Calculated properties

Calculations on Ti4CuPt3Al8 in I4/mmm with PBEsol yield a mixing enthalpy with respect to P4/mmm TiCuAl$_2$ and P4/mmm TiPtAl$_2$ of -11.27 meV/atom. With WC, we obtain for the I$_{\mathrm{Se}}$ defect in kesterite copper zinc tin selenide (1 in 20) (remark: doubtful) a total spin magnetic moment of the cell of 0.217 μB and a largest atomic spin magnetic moment of 0.034 μB. Calculations on the V$_{\mathrm{In}}$ (q = 0) defect (10-fold site) in Sr$_2$In$_3$ in Fdd2 (30-atom cell, In-rich) with PET-OMat-S (machine-learned potential) yield a formation energy of 0.9 eV. Calculations on K$_2$Li$_2$ThS$_4$ in C2/m with HSE06 yield a calculated minimum vertical band gap of 3.531 eV. With TM, we obtain for a (001) film of Sc3GeS2 (about 11 Å thick ({110} on the underlying cubic axes), with Y for the outermost Sc) an electronic DOS in a window of about ±0.2 eV centered on the Fermi energy of 0.429 states/eV per atom. Calculations on the (010) surface of RbLiCd3O4 in Cm (7.3 Å film) with HSE06 yield a calculated band gap of 2.3 eV. With EV93, we obtain for a sheet of RhTeBr in P2$_1$/m (1 layer) an ionization potential (IP) of 5.5 eV. With HSE06, we obtain for InSn in P$\bar{6}$m2 (remark: doubtful: it includes the strain energy of another functional's geometry) a ΔH$_f$ of 0.1 eV per atom. With PET-OMat-S+D3(BJ) (machine-learned potential), we obtain for Hg$_6$Te$_5$Se in Pm a ΔH$_f$ of -0.1 eV per atom. Calculations on a (0 1 0) slab of Ga$_3$Al$_2$NP$_4$ in Cm (5.6 Å film) with HSE06 yield a calculated band gap of 1.5 eV. With HISS, we obtain for chalcopyrite cadmium silicon diphosphide a directional harmonic mean hole mass ⟨1/m$_h$*⟩⁻¹ of 0.320 m_0. As measured, it has a hole mass of 0.7 m_e (chalcopyrite). Calculations on NaHgPbSb in F-43m with MACE-MPA-0 (machine-learned potential) yield a ΔH$_f$ of -0.2 eV per atom. Calculations on Ti2Sn2SSe7 in Cm with LDA yield an electronic DOS in a window of about ±0.4 eV centered on the Fermi energy of 0.357 states/eV per atom. Calculations on the Ru$_{\mathrm{Fe}}$ defect in MnFe$_2$Al in I4/mmm (1 in 16) with MS1 (remark: doubtful) yield a total spin magnetic moment of the cell of 0.000 μB. Calculations on ordered Rb$_{0.6}$Li$_{0.4}$I in Immm with PBEsol yield a calculated minimum vertical band gap of 3.543 eV. With BEEF-vdW, we obtain for a sheet of diarsenic trioxide in C2 (3 layers) an electron affinity χ of 2.3 eV. With HSE06, we obtain for a (11$\bar{2}$0) slab of Cd$_2$Zn$_3$S$_3$Se$_2$ in R3m (8.0 Å film) a mean NN distance of 2.384 Å, a film thickness t from the outermost nuclear positions of 6.997 Å and a min. internuclear distance of 2.271 Å. With PBEsol, we obtain for the (010) surface of Y2Hf2N3 in C2/m (8.4 Å film) an E$_{surf}$ of 2.1 J/m2. With MVS, we obtain for a sheet of ScSb3Se4Te2 in Pm (1 layer) (remark: doubtful) an electron affinity χ of 3.5 eV. Calculations on a sheet of ZrTeSe4 in P2/m (1 layer) with rev-vdW-DF2 yield an ionization potential (IP) of 5.9 eV. Calculations on the Ge$_{\mathrm{C}}$ defect (site 1 of 3) in tetraboron carbide in Cm (1 in 12) with HSE06 (remark: doubtful: it includes the strain energy of another functional's geometry) yield a ΔE$_{sub}$ of 2.3 eV. With TM, we obtain for the (100) surface of Sr2Pd2Ag in P4/mbm (7.4 Å film) (remark: doubtful: it includes the strain energy of another functional's geometry) an E$_{surf}$ of 0.9 J/m2. Calculations on a (1 1 0) slab of Nb$_8$W$_2$Mo in C2/m (8.5 Å film) with PBEsol yield an electronic DOS in a window of about ±0.2 eV centered on the Fermi energy of 0.945 states/eV per atom. With PBEsol, we obtain for VSn$_2$Se$_6$ in P$\bar{3}$1m (remark: doubtful: the cells may differ in a second way, such as a distortion that only some of them made, so their differences needn't come from the stated change) an electronic DOS in a window of about ±0.2 eV centered on the Fermi energy of 0.464 states/eV per atom. Calculations on the V$_{\mathrm{In}}$ (q = 0) defect in Sc$_3$In$_2$AlN$_6$ in P$\bar{3}$m1 (36-atom cell) with r2SCAN (remark: doubtful: the moment doesn't fit the electron count, so bands are partly filled on this k-mesh) yield a total spin magnetic moment of the cell of 1.697 μB and a largest atomic spin magnetic moment of 0.167 μB. With HSE06, we obtain for Cd3ZnSTeSe2 in Amm2 a calculated band gap of 0.9 eV. Calculations on Ti$_5$V$_3$O$_{16}$ in P1 with HSE12s (remark: doubtful: it includes the strain energy of another functional's geometry) yield a mixing enthalpy with respect to Pbca TiO$_2$ and Pbca VO$_2$ of 6.728 meV/atom. Calculations on the (100) surface of K2CdCl4 in C2/m (22.9 Å film) with LDA (remark: doubtful: it includes the strain energy of another functional's geometry) yield an E$_{surf}$ of 0.2 J/m2. Calculations on the As$_{\mathrm{Se}}$ defect (site 3 of 3) in Li$_2$Ta$_2$Se$_3$S in P3m1 (1 in 12) with LDA (remark: doubtful: it includes the strain energy of another functional's geometry) yield a ΔE$_{sub}$ of 1.2 eV. With rev-vdW-DF2, we obtain for the Ga$_{\mathrm{Pb}}$ defect (site 1 of 2) in MgPb$_4$Se$_5$ in C2/m (1 in 12) (remark: doubtful: it includes the strain energy of another functional's geometry) a ΔE$_{sub}$ of 0.8 eV. With r²SCAN+SOC, we obtain for the Sb$_{\mathrm{Nb}}$ defect in CuAu-type NbIr (1 in 16) a ΔE$_{sub}$ of 1.2 eV. With r2SCAN, we obtain for In5Te2SeS2 in C2/m an electronic DOS in a window of about ±0.4 eV centered on the Fermi energy of 0.383 states/eV per atom.